DFT results

* SnGe2STe2 (P3m1, #156), Pb substitutional on Ge (Pb(Ge)) (next to 3 S and 3 Te), site fraction 1/8: PET-OMat-S (machine-learned potential) substitutional energy -0.51 eV
* chalcopyrite zinc silicon diarsenide, Bi substitutional on As (Bi(As)), site fraction 1/16: TPSS (remark: doubtful: it includes the strain energy of another functional's geometry) substitutional energy 1.34 eV
* α′-digallium trisulfide (Cc, #9), Sb substitutional on Ga (Sb(Ga)) (site 1 of 2), site fraction 1/24: PBEsol+D3 (remark: doubtful: it includes the strain energy of another functional's geometry) substitutional energy 2.08 eV
* tetragonal SrTiO3 (I4/mcm), Zn substituting for Ti, 1 in 8: hybrid DFT (HSE06) (remark: doubtful: it includes the strain energy of another functional's geometry) substitutional energy 10.70 eV
* Mo6SrSe8 (R-3, #148), Cl substitutional on Se (Cl(Se)) (3-fold site), site fraction 1/16: hybrid DFT (HSE06) substitutional energy -0.77 eV
* Al3GaIn2As6 (P3m1, #156), B substitutional on In (B(In)) (site 2 of 2), site fraction 1/8: DFT-PBEsol substitutional energy 1.22 eV
* Sc3In3AlN7 (R3m), Y substituting for Sc (site 1 of 3), 1 in 9: optB88-vdW (remark: doubtful: it includes the strain energy of another functional's geometry) substitutional energy 0.66 eV
* A15 Mo3Si (Pm-3n), Al substituting for Mo, 1 in 24: DFT-PBEsol substitutional energy 0.86 eV
* Ti5HfC3 (C2/m, #12), Mo substitutional on Hf (Mo(Hf)), site fraction 1/4: PET-MAD-S 1.6 (machine-learned potential) substitutional energy 0.32 eV
* ordered CdS0.25Te0.75 (Pmm2, #25), Sb substitutional on Cd (Sb(Cd)) (next to 4 Te), site fraction 1/16: DFT-PBEsol (remark: doubtful) substitutional energy 2.25 eV
* SrSi2-type barium silicide, S substitutional on Si (S(Si)), site fraction 1/32: DFT (r2SCAN) (remark: doubtful: it includes the strain energy of another functional's geometry) substitutional energy -0.75 eV
* zircon gadolinium orthovanadate, Y substitutional on Gd (Y(Gd)), site fraction 1/6: hybrid DFT (HSE06) substitutional energy -0.29 eV
* Ti2Al (I4/mmm), Zn substituting for Al, 1 in 9: hybrid DFT (HSE06) substitutional energy 0.34 eV
* Mo2W3Nb (P4/mmm, #123), Hf substitutional on W (Hf(W)) (next to 8 W), site fraction 1/12: DFT (r2SCAN) substitutional energy 0.02 eV
* fcc Ir, substitutional Er atom, site fraction 1/27: PET-OMat-S (machine-learned potential) substitutional energy -0.62 eV
* MgBaSiS4 (P2_1/m, #11), Cs substitutional on Ba (Cs(Ba)), site fraction 1/4: AM05 substitutional energy 2.58 eV